Simulation summary

[r²SCAN+SOC] Ga4Ca (space group P-1), neutral gallium monovacancy (V_Ga) (site 2 of 2), 25-atom host supercell: density of states within about 0.4 eV of the Fermi level = 0.291 states/eV per atom
[WC] RhBa2 (space group P-3m1), neutral barium monovacancy (V_Ba) (site 1 of 3), 36-atom host supercell: density of states within about 0.4 eV of the Fermi level = 0.587 states/eV per atom
[mBEEF] Heusler-type trimanganese silicide, iron-on-silicon substitution (Fe_Si), 1 of 8 replaced (remark: doubtful: the cells may be in different spin or electronic states, so their differences needn't come from the stated change): density of states within about 0.4 eV of the Fermi level = 0.733 states/eV per atom, spin polarisation near the Fermi level = 20.06 %, net spin moment of the cell = 53.27 μB, largest spin moment on one atom = 3.018 μB
[r2SCAN] 6R-calcium disilicide, scandium-on-calcium substitution (Sc_Ca), 1 of 8 replaced: density of states within about 0.4 eV of the Fermi level = 0.242 states/eV per atom
[r²SCAN+rVV10] Pd2Pt3Co5 (space group P4/mmm), gold-on-cobalt substitution (Au_Co) (next to 4 Co, 4 Pd and 4 Pt), with 20% gold: density of states within about 0.4 eV of the Fermi level = 0.793 states/eV per atom, spin polarisation near the Fermi level = -62.70 %, net spin moment of the cell = 9.897 μB, largest spin moment on one atom = 2.191 μB
[PBEsol] SrRh2P2 (space group I4/mmm): density of states within about 0.4 eV of the Fermi level = 0.641 states/eV per atom
[HSE06] CuYSi (space group P6_3/mmc), neutral native yttrium interstitial (Y_i), 24-atom host supercell: density of states within about 0.4 eV of the Fermi level = 0.385 states/eV per atom
[r2SCAN] CaCrMnP2 (space group I-4m2), Na substituting for Ca, 1 in 5: density of states within about 0.4 eV of the Fermi level = 0.460 states/eV per atom, spin polarisation near the Fermi level = -24.68 %, net spin moment of the cell = 18.85 μB, largest spin moment on one atom = 2.303 μB
[PBEsol] Zn10Ni2Sc (space group P-1), cobalt-on-nickel substitution (Co_Ni), 1 of 4 replaced: density of states within about 0.4 eV of the Fermi level = 0.480 states/eV per atom
[r2SCAN] InIr4Ti3 (space group P4/mmm), cadmium-on-indium substitution (Cd_In), 1 of 4 replaced: density of states within about 0.4 eV of the Fermi level = 0.566 states/eV per atom
[GFN1-xTB (tight binding)] ordered NbWS3.5Te0.5 (space group P3m1), antimony-on-tungsten substitution (Sb_W) (site 2 of 2), 1 of 6 replaced: density of states within about 0.4 eV of the Fermi level = 0.687 states/eV per atom
[HSEsol] Y2HfN3 (space group P-3m1), neutral N vacancy (next to 3 Hf and 3 Y), 24-atom cell: density of states within about 0.4 eV of the Fermi level = 0.193 states/eV per atom
[PBEsol] Ba3SrRu4O12 (space group Pm), Na substituting for Ba (site 2 of 3), 1 in 6: density of states within about 0.4 eV of the Fermi level = 0.579 states/eV per atom, spin polarisation near the Fermi level = 1.51 %, largest spin moment on one atom = 0.845 μB
[r²SCAN+SOC] ZnIr2Sr (space group R-3m): density of states within about 0.4 eV of the Fermi level = 0.683 states/eV per atom
[LDA] WNbSSe3 (space group Pmn2_1): density of states within about 0.4 eV of the Fermi level = 0.447 states/eV per atom
[HSE06] Zn6La4MgCa (space group I4/mmm): density of states within about 0.4 eV of the Fermi level = 0.623 states/eV per atom, highest zone-centre vibration of the computed cell = 185.3 cm⁻¹, energy of mixing from CaLa2Zn3 and MgLa2Zn3 in the P4/mmm structure = -4.839 meV/atom
[rMS-RPBEl] Al3AuNiPdHf3 (space group P3): density of states within about 0.4 eV of the Fermi level = 0.528 states/eV per atom
[HSE06] Pd7WAl16 (space group P4/mmm), far pair: density of states within about 0.4 eV of the Fermi level = 0.344 states/eV per atom
[PBEsol] Ga2Cu2LaMg (space group C2/m), neutral antisite lanthanum on the copper sublattice (La_Cu), 24-atom host supercell (remark: doubtful: it relaxed to a cell whose proportions differ from the given one's by over 8%): density of states within about 0.4 eV of the Fermi level = 0.490 states/eV per atom
[PBEsol] SnZnNbTi (space group Pmmm), antimony-on-tin substitution (Sb_Sn), 1 of 8 replaced: density of states within about 0.4 eV of the Fermi level = 0.526 states/eV per atom
[OFR2] Al8Ni3 (space group C2/m), gold-on-nickel substitution (Au_Ni) (next to 12 Al), 1 of 9 replaced: density of states within about 0.4 eV of the Fermi level = 0.473 states/eV per atom
[PBEsol] TaCoNiSi3 (space group R3m), Mn substituting for Co, 1 in 4: density of states within about 0.4 eV of the Fermi level = 0.305 states/eV per atom
[r2SCAN] Ni9Hf2Mg (space group P4/mmm), zirconium-on-hafnium substitution (Zr_Hf), 1 of 8 replaced: density of states within about 0.4 eV of the Fermi level = 0.575 states/eV per atom, spin polarisation near the Fermi level = -41.56 %, net spin moment of the cell = 4.925 μB, largest spin moment on one atom = 0.533 μB
[WC] CuAg2NiO4 (space group P2/m), neutral nickel monovacancy (V_Ni), 32-atom host supercell: density of states within about 0.4 eV of the Fermi level = 0.607 states/eV per atom, net spin moment of the cell = 0.005 μB, largest spin moment on one atom = 0.001 μB